formula; method; height of Mo above the clean surface's top atoms [Å]; displacement of Mo from the lattice site [Å]; distance from Mo to the nearest Ru [Å]; Bader charge of Mo [e]; largest displacement of a host atom [Å]
Mo substituting for one Ru atom at a depth of 0.3 Å in Ru(10-11); rev-vdW-DF2; -0.25; 0.05; 2.63; 0.64; 0.02